DFT results

| Compound | Space group | Case | Functional | Remark | Result |
|---|---|---|---|---|---|
| GaMg2CuSe4 | I-42m | Mg-site Li (Li_Mg) | r2SCAN with HSE06 band edges | further charges may be stable | number of unpaired electrons in the 0 charge state 1; number of unpaired electrons in the -1 charge state 0.00 |
| MgTa2O6 | P42/mnm | Al on Mg's site | r2SCAN with HSE06 band edges | further charges may be stable | number of unpaired electrons in the +1 charge state 0.00; number of unpaired electrons in the 0 charge state 1 |
| MgSrBaSi2O7 | P2_1 | Si-site P (P_Si), at (0.44, 0.47, 0.6), Wyckoff 2a | r2SCAN with HSE06 band edges | - | number of unpaired electrons in the +1 charge state 0.00; number of unpaired electrons in the 0 charge state 1; number of unpaired electrons in the -1 charge state 0.00 |
| tungsten sulfide selenide (WSeS) | P-6m2 | Se-site F (F_Se) | r2SCAN+rVV10 with HSE06 band edges | further charges may be stable | number of unpaired electrons in the +1 charge state 0.00; number of unpaired electrons in the 0 charge state 1 |
| ScKO2 | R-3m | O-site F (F_O) | r2SCAN with HSE06 band edges | further charges may be stable | number of unpaired electrons in the +1 charge state 0.00; number of unpaired electrons in the 0 charge state 1 |
| AuBaSF | Cmme | Ba-site La (La_Ba) | r2SCAN with HSE06 band edges | further charges may be stable | number of unpaired electrons in the +1 charge state 0.00; number of unpaired electrons in the 0 charge state 1 |
| Zn3BeTe4 | P-43m | Te on Zn's site | r2SCAN+rVV10 with HSE06 band edges | - | number of unpaired electrons in the +2 charge state 0.00; number of unpaired electrons in the +1 charge state 1; number of unpaired electrons in the 0 charge state 0.00; number of unpaired electrons in the -1 charge state 1; number of unpaired electrons in the -2 charge state 0.00 |
| Bi4Au3Y3 | I-43d | interstitial Y (Y_i) | r2SCAN+rVV10 with HSE06 band edges | further charges may be stable | number of unpaired electrons in the +3 charge state 0.00; number of unpaired electrons in the +2 charge state 1 |
| cobalt sulfoantimonide (CoSbS) | Pbca | Sb-site vacancy (V_Sb) | r2SCAN with HSE06 band edges | further charges may be stable | number of unpaired electrons in the +1 charge state 4; number of unpaired electrons in the -1 charge state 4 |
| Bi2O2(SO4) | C2/c | F on O's site, site 8f at 0.25 0.47 0.62 | r2SCAN with HSE06 band edges | - | number of unpaired electrons in the +1 charge state 0.00; number of unpaired electrons in the 0 charge state 1; number of unpaired electrons in the -1 charge state 0.00 |
| Mg5SeS4 | I4/mmm | Se-site vacancy (V_Se) | r2SCAN with HSE06 band edges | further charges may be stable | number of unpaired electrons in the +2 charge state 0.00; number of unpaired electrons in the +1 charge state 1; number of unpaired electrons in the 0 charge state 0.00 |
| C17H17NO4Zn | C2 | N vacancy | r2SCAN+rVV10 with HSE06 band edges | - | number of unpaired electrons in the +1 charge state 0.00; number of unpaired electrons in the 0 charge state 1; number of unpaired electrons in the -1 charge state 0.00 |